First-principles data

According to DD-PBE0 on HSE06 geometries, a carbon–nitrogen defect pair (C_O–N_O) in monoclinic ZrO2 in P21/c (charge 0, spin 1/2, on the O site with 4 Zr at a mean 2.21 Å and the O site with 3 Zr at a mean 2.09 Å, about C1 symmetry, nucleus: Zr with 6 O at 2.08 to 2.21 Å and 1 C at 2.46 Å, 3.04 Å from the atom with the most spin) (remark: this charge is never the stable one; the isotropic part is numerically unsure by about 3 MHz; the isotropic part lacks core polarization) has an isotropic hyperfine parameter a for zirconium-91 of -60.4 MHz.
At the HSE06 on r2SCAN geometries level, a Ga atom (neighbours O at 1.81, 1.84, 1.86 and 1.87 Å; nearest metal Ga at 2.93 Å; 7.22 Å from the defect) at an O vacancy holding one H (charge 0; as H on metal; the missing O was bonded to 4 Ga; nearest metals Ga at 1.7 Å, Ga at 2.0 Å, Ga at 2.1 Å, Ga at 2.1 Å and Ga at 3.3 Å) in a-InGaO (In:Ga = 1:2) (remark: not checked against measurements; a learned potential made the glass; this method's Ga and In couplings were 30 to 70% too small in two measured radicals; the isotropic part lacks core polarization; this form is never the stable one in HSE06) shows an isotropic hyperfine parameter for ⁶⁹Ga of 46.7 MHz, a ⁶⁹Ga principal hyperfine coupling (smallest in magnitude) of 44.1 MHz, an intermediate-magnitude ⁶⁹Ga A-tensor principal component of 44.3 MHz and a principal value of A(⁶⁹Ga) with the largest magnitude of 51.8 MHz.
According to ωB97M-V/SMD//B3LYP-D4, the first transition state in the aqueous cleavage of the Ge-Ge bond of Ge(GeH3)(OH)2-GeH3 (a cluster model of germanium) by OH⁻ (4 further explicit waters, etchant at 1 mol/L, associative path; at this point: Ge-O forms and H transfer) has a Wiberg bond index (WBI) for the Ge-Ge bond to the departing group of 0.94, a central Ge atomic charge (IAO) of 0.92 e, a leaving-germanium IAO charge of 0.26 e and a Wiberg bond index of the forming Ge–O bond of 0.09.
At the r²SCAN level, a Zn atom (bonded to 4 O; 3.94 Å from the defect) at interstitial H (charge +1; as a hydroxyl; nearest metals Ga at 2.4 Å, Zn at 2.4 Å, Ga at 2.7 Å, Ga at 2.7 Å and Zn at 2.9 Å) in amorphous Ga-Zn oxide (Ga:Zn = 1:1) (remark: such values missed their lab check; a learned potential made the glass; includes a lasting rearrangement of the glass) shows a ⁶⁷Zn C_Q of 25.0 MHz and an asymmetry parameter η of the electric field gradient tensor of 0.80.
According to ωB97M-V//r2SCAN+rVV10 with a CCSD(T) cluster correction, the etch step (*O)2SiF2 + HF(g) + NH3(g) → (*O)SiF3 + *OH + NH3(g) (HF breaking the Si-O back bond, with NH3 as the proton's relay; once the site has reacted with 1 HF) on amorphous SiO2 surface bearing 4.1 OH per square nanometre (initial bond lengths at one Si site: Si–F 1.57 and 1.57 Å, Si–O 1.61 and 1.61 Å, cell area 1.45 nm²) (remark: not checked against measurements; a better way to the gas may need less; one patch of a glass that a learned potential made; one site of one small amorphous model; the surface is metastable, as it has a lower form) has a product desorption energy of 0.67 eV.
According to PBE0-D3(BJ)//ωB97X-D3(BJ), the product complex of the gas-phase silylation ScCp2Cl + SiH4 → Sc(SiH3)CpCl + CpH (spin multiplicity 1) (remark: not checked against measurements) has an enthalpy minus the summed enthalpies of the isolated reactants, all at 298 K of 111.7 kJ mol⁻¹.
At the PBEsol level, a 3-atom Ti cluster on hydroxylated monoclinic HfO2(-111), with 2.3 terminal OH and 2.3 bridging OH per nm² (most stable structure found, including reactions with the surface) (remark: the same calculation in r2SCAN+rVV10 missed its lab check; may include a change of the surface itself; it reacts with the surface, and a lower structure may well be missing) shows an average adatom–adatom binding energy per atom of the cluster, isolated-adatom reference (positive = attractive) of 2.05 eV.
According to rev-vdW-DF2, Al(CH3)3 adsorbed on Al-terminated RuAl(100) precovered with 14.9 F per nm² (surface cell area 1.07 nm²) (remark: this method missed its lab check on clean surfaces; the surface itself rearranges) has an adsorption energy, with more negative values meaning stronger binding of -0.78 eV.
According to transition-state theory on rev-vdW-DF2//r2SCAN+rVV10, the etch step (*Si)GeH2Cl + H2O(g) → *SiH + GeH2Cl(OH)(g) (H2O breaking the last Ge-Si back bond) on Si(111) with a single hydrogen atom chemisorbed on each first-layer silicon atom (1.15 nm² surface cell) (remark: r2SCAN+rVV10 missed its lab check on barriers; a lower path may exist) has a log10 of the elementary-step rate per free surface site in s⁻¹ from the gas at p = 1 Torr and T = 25 °C of -23.1, a log10 of the elementary-step rate per free surface site in s⁻¹ from the gas at p = 1 Torr and T = 250 °C of -12.3, a log10 of the elementary-step rate per free surface site in s⁻¹ from the gas at p = 1 Torr and T = 600 °C of -6.4, a log base 10 of the per-second reaction rate constant of the adsorbed species at 25 °C of -17.8 and a log base 10 of the per-second reaction rate constant of the adsorbed species at 250 °C of -5.8.
According to r²SCAN, lithium and indium co-doped ZnO, hexagonal BN-like polymorph with planarity enforced, 25% and 25% of cation sites respectively (unstressed, disorder represented by a single Zn24Li12In12O48 quasirandom cell) (remark: the same calculation in HSE06 missed its lab check) has a theoretical band gap (counting any defect levels) of 0.74 eV.
According to r²SCAN, C migration by the interstitial mechanism in IrO2 in P42/mnm (at rest C takes a site of O and pushes that atom out, at the highest saddle for diffusion along [001], C next to 2 O) has a q_Bader(C) of 1.44 e and a volume of the C atom's Bader basin of 4.1 Å³.
According to r2SCAN+rVV10, one Sn atom on free-standing monolayer 1H-MoSe2 with O in place of one Se of the upper face (at the transition state for passing through) has an energy required to deform the sheet of 6.47 eV.
According to rev-vdW-DF2, Rh-substituted Al3Ta(110) (Al-terminated, one Al → Rh, site depth 5.3 Å) (remark: this method missed its lab check on pure metals) has a formation energy of substitutional Rh on the Al site (referenced to the elemental solids) of -0.19 eV.
At the PBEsol ΔSCF on HSE06 geometries level, an O atom (bonded to 3 Al at 1.79 to 1.86 Å; 1.2 Å into the amorphous Al2O3 from the interface) in a stack of amorphous Al2O3 film on amorphous InGa3Zn2O8 (remark: atoms' shifts narrowly missed their lab check; one small model of the interface) shows a ΔBE(O 1s) vs. the amorphous Al2O3 interior mean of 0.25 eV, an initial-state ΔBE(O 1s) vs. mean line in the a-Al2O3 interior of 0.29 eV and a final-state term of ΔE_B(O 1s) relative to the mean line inside the a-Al2O3 of -0.04 eV.
According to r2SCAN ΔSCF on r2SCAN+rVV10 geometries, a C atom (in C2H4; bonded to 2 H and C, and to Cu of the surface; one of 2 alike) of the adsorbed product of the step Et* → CH2=CH2* + H* (earlier: Et is adsorbed alone) on clean (111) surface of copper (areal coverage of 1.14 per square nanometer) (remark: the product may have lower forms) has a C 1s core-level binding energy (CLBE, Fermi-level reference, aligned to one measured peak) of 284.01 eV.
At the HSE06 level, a silicon–tellurium defect pair (Si_Ga–Te_P) in 3C-GaP (charge +1, spin 1/2, about C3v symmetry, nucleus: Ga with 4 P at 2.35 to 2.37 Å, 3.35 Å from the atom with the most spin, mean of 3 alike) (remark: this charge is never the stable one) shows a ∫(ρ↑ − ρ↓) dV over the atom's Voronoi cell of 0.024 electrons, a s contribution to the site's PAW-sphere spin magnetisation of 0.004 electrons, a N_p↑ − N_p↓ in the atom's PAW sphere of -0.001 electrons and a N_d↑ − N_d↓ in the atom's PAW sphere of 0.007 electrons.
At the r²SCAN level, a Ga atom (bonded to 5 O; 3.37 Å from the defect) at an O vacancy with one H 2.2 Å away (charge -1; as H on metal; the missing O was bonded to 1 In, 1 Ga and 2 Zn; the metals nearest to the vacant site are Ga at 1.7 Å, Zn at 1.8 Å, Zn at 2.3 Å, In at 2.4 Å and Zn at 2.9 Å) in amorphous InGaZnO4 (cooled at 3 K/ps) (remark: not checked against measurements; a learned potential made the glass; metals trap two of the electrons, and in HSE06 such forms are almost never as stable as charge +1; without the cell's charged background, about 0.2 eV higher per unit of positive charge; with the core hole its sign may differ) shows an initial-state Ga 1s core-level binding energy shift relative to the Ga average in the defect-free film of -0.15 eV and an initial-state contribution to the Ga 1s binding energy shift, referenced to the same atom with no defect present of -0.22 eV.
At the PBE0-D3(BJ)//ωB97X-D3(BJ) level, gaseous CoCp(CO)(NCMe) (name: (acetonitrile)(carbonyl)(cyclopentadienyl)cobalt) (remark: a ground state's spin is unsure) shows a ΔE_elec(triplet − singlet) of 0.09 eV.
At the r2SCAN+rVV10 on rescaled rev-vdW-DF2 geometries level, Nb in place of one Ni atom 4.0 Å below the ferromagnetic Ni(111) surface (remark: the same calculation in rev-vdW-DF2 missed its lab check on pure metals) shows a formation energy of substitutional Nb on the Ni site, referenced to solid Nb and ferromagnetic solid Ni of -0.30 eV.
According to PBEsol, P on Si's site near Si on Ni's site in Ni2Si in Pnma (replacing one 4c Ni atom whose nearest neighbor is Si at 2.29 Å) (remark: not checked against measurements) has a formation energy relative to that of P on Ni's site, at the 4c Ni site whose nearest neighbor is Si at 2.29 Å of -0.30 eV.
At the r2SCAN on HSE06 geometries level, Cu on Mg's site in MgO in Fm-3m (charge 0, spin 1/2, about D4h symmetry, nucleus: Cu with 6 O at 2.03 to 2.16 Å, part of the defect and with the most spin) (remark: transition-metal guests' couplings missed their lab check; the orbital term is left out, and may be large) shows an anisotropic part (A∥ − A_iso)/2 of the ⁶³Cu hyperfine interaction of 270 MHz.
At the PBEsol level, a single Nb adatom at a type-A step edge (square microfacet) of Ir(111) (remark: the same calculation in r2SCAN+rVV10 missed its lab check on barriers) shows a diffusion barrier for hops on the terrace above the step of 0.520 eV, an energy barrier for hops parallel to the step, at its lower edge of 0.959 eV, a downhill hopping barrier across the step, from the upper edge of 1.125 eV, a saddle-point energy for hopping down the step relative to the terrace-diffusion saddle point of 0.604 eV, an activation energy for step descent via the exchange mechanism, starting at the upper edge of 0.714 eV and an ESB for descent by exchange (descent transition state relative to terrace transition state) of 0.194 eV.
According to r²SCAN, interstitial F at the metastable form of the coincidence interface of C54 TiSi2(001) with N-terminated wurtzite AlN(000-1) (one solute atom per 0.79 nm², matched at 4:9 surface cells, rotated by 0.1°, AlN strained by 2.5% and 1.9%, with a the shortest axis and c the longest) (remark: this method missed its lab check; an idealized interface, with no sites tried inside the AlN; the clean interface may be only metastable; a lower, rearranged form on a fracture surface isn't counted; the conductor would break within itself first; the fracture surfaces are metastable; includes a transfer of charge that parted faces wouldn't have) has a Rice-Wang change in cleavage work per impurity atom (negative when embrittling), impurity left on the AlN side of the cleaved interface of 1.74 eV and a segregation-induced change in W_sep per unit area (solute staying on the AlN fracture surface) of 0.35 J/m^2.
At the HSE06 level, interstitial O near the interface of Al2O3 on Al0.25Ga0.75N(0001) (5.9 Å into the Al0.25Ga0.75N from interface 1, the Ga face, (0001), of Al0.25Ga0.75N against Al2O3, bonded to 1 Al + 3 Ga at charge +2, bonded to 1 Al + 2 Ga at charge -2) (remark: one site in one model; a metastable level; its depth differs with its charge; this method missed its lab check; includes rebonding) shows a vertical charge transition level above the Al0.25Ga0.75N VBM (charge -1 → -2) of 4.37 eV, a structural relaxation energy after vertical charging, q = -1 to q = -2 of 1.89 eV, a vertical charge transition level above the Al0.25Ga0.75N VBM (charge -2 → -1) of 1.17 eV, a structural relaxation energy after vertical charging, q = -2 to q = -1 of 1.31 eV and a ΔQ between the relaxed geometries of charge states -1 and -2 of 15.1 amu^½ Å.
At the LAK on r2SCAN geometries level, an In atom (bonded to 5 O at 2.07 to 2.14 Å) in amorphous multicomponent oxide with In, Ga and Zn cations in a mole ratio of 1:4:1 (no defects, quench #6) (remark: such values missed their lab check, which had only other elements; a learned potential made the glass) shows a ¹¹⁵In quadrupolar coupling constant C_Q of 243 MHz.
At the r2SCAN+rVV10 level, the reaction Ge-O + HCl → Ge-Cl + H-O of one molecule with one Ge-O bond in non-crystalline GeO2 (in the transition-state structure for one 1.75 Å bond of the attacked GeO4 unit, selected for a low-energy TS, the leaving O bridging 2 Ge at an angle of 119°) (remark: a learned potential made the glass; other bonds change too; the highest of 3 saddles; a higher saddle may lie on the way) shows a q_Bader(attacked Ge) of 2.50 e, a Bader charge q(O) of the leaving atom of -1.25 e, an AIM charge on the chlorine atom from the reactant molecule of -0.44 e and a Bader charge on the transferred H atom of 0.46 e.
According to r2SCAN on r2SCAN+rVV10 geometries, a C atom (in C5H14NSi; bonded to 2 H and N, and to 3 Ti of the surface) of reacted SiMe3(NMe2) (split into C5H14NSi (on Ti) and H (on Ti)) on clean (0001) surface of titanium (areal coverage of 0.84 per square nanometer) (remark: other products may be lower) has a C Bader charge (ground state) of -0.31 e, a final-state Bader charge of C, including the core-hole charge of -0.97 e and an adsorbate Bader electron gain in the core-hole state (overstates charge transfer) of 0.57.
According to r²SCAN, S trapped at a vacancy of Al in AuAl2 in Fm-3m (S next to 4 Au and 6 Al, including the vacancy's formation, S taken from S2 gas, removed Al referred to the pure element) (remark: not checked against measurements) has an energy of solution ΔE_sol (ZPE not included) of 1.01 eV and a dissolution energy including zero-point vibrational energy of 1.02 eV.
According to rev-vdW-DF2, the reaction MoOCl4* → MoCl4* + O* on Mo(321) precovered with 5.4 Al per nm² (1.11 nm² cell) has a transition-state Mo–O bond length for the bond being broken of 2.85 Å, a magnitude of the imaginary frequency at the transition state in the rigid-slab approximation of 55 cm^-1, a total net Bader charge of the adsorbed species in the TS geometry of -2.95 e and a ZPVE correction to the forward barrier height of -0.01 eV.
According to PBE0-D3(BJ)//ωB97X-D3(BJ), gaseous SbCl2(OiPr) (name: dichloro(isopropoxo)antimony) (remark: not checked against measurements) has a vertical IE of 10.06 eV, an EA (adiabatic) of 1.49 eV and a vertical photodetachment energy of the anion of 3.25 eV.
At the rev-vdW-DF2 with HSE06 band edges level, an oxygen substitutional on tellurium in ordered Mg0.75Cd0.25Te in P-43m (atomically ordered alloy, each species in equilibrium with its pure elemental phase) (remark: not checked against measurements) shows a formation energy for E_F in the middle of the band gap of -2.14 eV and a stable charge state q at midgap E_F of 0.00 e.
According to transition-state theory with Eckart tunneling on ωB97M-V//ωB97X-D3(BJ), the homogeneous gas-phase protolytic reaction between Ga(C2H5)2(NH2) and NH3 producing Ga(C2H5)(NH2)2 and C2H6 (remark: this method missed its lab check on rates) has a log10 of the reaction efficiency k/k_coll at 100 °C in the high-pressure limit of -16.3, a log10 of the reaction efficiency k/k_coll at 200 °C in the high-pressure limit of -13.9, a log10 of the reaction efficiency k/k_coll at 300 °C in the high-pressure limit of -12.2 and a log10 of the reaction efficiency k/k_coll at 400 °C in the high-pressure limit of -10.9.